Computed values

According to PET-OMat-S (machine-learned potential), MnCu5 in Cmmm has a volume of 12.2 Å³ per atom.
At the HSE06+BSE level, thiourea (CH4N2S) in Pnma shows a ground-state direct-exciton binding energy of 1.465 eV, an energy of the first bright exciton of 3.700 eV and an index of refraction at 589 nm (excitons included) of 1.987.
At the rVV10+SOC level, BaSn2 in P6/mmm (remark: doubtful) shows an avg. Fermi velocity vF of 5.575 10⁵ m/s.
According to GGA-PBEsol, IrPtCuAl3 in Pmm2 has a computed Eg of 0.00 eV.